{"compound": "underdense amorphous InGaZnO4 of density 4.75 g/cm³", "system": "In atom (bonded to 6 O; 4.00 Å from the defect) at an O vacancy holding one H (charge -1; as H on metal; the missing O was bonded to 1 In, 1 Ga and 2 Zn; nearest metals Zn at 1.7 Å, Ga at 2.0 Å, Zn at 2.3 Å, In at 2.5 Å and Zn at 3.2 Å)", "method": "HSE06 on r2SCAN geometries", "remark": "such values missed their lab check, which had only other elements; a learned potential made the glass; it may ionize in a larger cell; metals trap two of the electrons, and in HSE06 such forms are almost never as stable as charge +1", "¹¹⁵In C_Q [MHz]": -215}
{"compound": "a-SiO2 (4.1 OH/nm²)", "system": "TiCl4 adsorbed on a full inhibitor layer of bis(dimethylamino)dimethylsilane (bound by SiMe2(NMe2)2 + H* → SiC4H12N* + C2H7N; 2.1 per nm²), less one molecule per cell,, 1.45 nm² cell, gas at 10 Pa", "method": "transition-state theory on rev-vdW-DF2//r2SCAN+rVV10", "remark": "not checked against measurements; one patch of a glass that a learned potential made; the reference layer relaxed to a lower form; the slab has a lower form; with estimated vibrations", "log10 θ_mol,eq (fractional, non-reactive) at 250 °C": -10.1}